Simulation summary

Sn$_3$CGe$_2$ (P3m1), neutral V$_\text{Sn}$ center (next to 1 C), 24-atom supercell by vdW-DF-C09 -> DOS near E$_F$ (about ±0.4 eV) 0.326 states/eV per atom
Cu3Ni5 (I4/mmm) by WC (remark: doubtful) -> DOS near E$_F$ (about ±0.4 eV) 1.264 states/eV per atom, spin polarization around the Fermi energy -39.27 %
InCrFe$_2$O$_4$Cl$_4$, 2D form by RPBE (remark: not the ground state) -> DOS near E$_F$ (about ±0.4 eV) 0.385 states/eV per atom, spin polarization around the Fermi energy -25.43 %, highest spin magnetic moment among all atomic sites 3.914 μB
Ag$_{12}$Sn$_3$Sb (Pmm2), neutral Sn$_\text{Ag}$ center (site 5 of 8), 32-atom supercell by DFT (PBEsol) (remark: doubtful) -> DOS near E$_F$ (about ±0.4 eV) 0.249 states/eV per atom
hP12-WB2 (P63/mmc) by r2SCAN+rVV10 -> DOS near E$_F$ (about ±0.4 eV) 0.258 states/eV per atom
Ti3Al3Si2C4 (P3m1), neutral Al vacancy (site 2 of 3), 48-atom cell by DFT (PBE) -> DOS near E$_F$ (about ±0.4 eV) 0.265 states/eV per atom
cobalt aluminide (P6$_3$/mmc), In$_\text{Al}$ center, 25% In substitution by DFT (PBE) -> DOS near E$_F$ (about ±0.4 eV) 0.844 states/eV per atom, spin polarization around the Fermi energy -35.86 %, total magnetization of the cell 2.644 μB, highest spin magnetic moment among all atomic sites 0.776 μB
CoNi$_3$Si$_8$ (Pm$\bar{3}$m), Sn$_\text{Si}$ center, substitution level 1/16 by DFT (PBEsol) -> DOS near E$_F$ (about ±0.4 eV) 0.232 states/eV per atom
In4P3N (P-43m) by DFT (PBE) (remark: doubtful) -> DOS near E$_F$ (about ±0.4 eV) 0.059 states/eV per atom
L12 Cu$_3$Au (Pm$\bar{3}$m), neutral Cu$_\text{Au}$ center, 32-atom supercell by DFT (r2SCAN) -> DOS near E$_F$ (about ±0.4 eV) 0.288 states/eV per atom
selenium (Pm$\bar{3}$m) by rev-vdW-DF2 -> DOS near E$_F$ (about ±0.4 eV) 0.524 states/eV per atom
MgLi (R$\bar{3}$m) by DFT (PBE) -> DOS near E$_F$ (about ±0.4 eV) 0.414 states/eV per atom
TaNbC (P3m1), W substituting for Nb, 1 in 9 by LAK -> DOS near E$_F$ (about ±0.4 eV) 0.300 states/eV per atom
Ir$_2$PtPdSi$_4$ (Pm), neutral V$_\text{Pt}$ center, 32-atom supercell by DFT (PBEsol) -> DOS near E$_F$ (about ±0.4 eV) 0.176 states/eV per atom
GeSc2Se2Te2 (R3m), neutral Te vacancy (next to 3 Ge), 28-atom cell by rVV10 -> DOS near E$_F$ (about ±0.4 eV) 0.288 states/eV per atom
CsOs$_2$O$_6$ (I4$_1$/amd) by revTPSS (remark: doubtful: the average over energy may be far from the value at the Fermi level itself, and can even change the other way) -> DOS near E$_F$ (about ±0.4 eV) 0.607 states/eV per atom